Computed values

1. amorphous SiO2 with 4.1 OH per nm², band of the antisymmetric C-H stretch of CH3 bonded to N (the higher in wavenumber of 2 such; one mode per cell) at the reacting site after the step (O)2Hf(NEtMe)2* + H2O → (O)2Hf(NEtMe)(OH)* + HNEtMe (earlier: Hf(NEtMe)4 binds at O-H and loses NEtMe as HNEtMe, then the grafted group loses NEtMe as HNEtMe to another O-H), 1.5 nm² cell: DFT-PBEsol (remark: not checked against measurements; one small patch, and a learned potential made the glass; the product may have lower forms) infrared intensity I⊥ (per cell, field perpendicular to the surface plane) 0.1 km/mol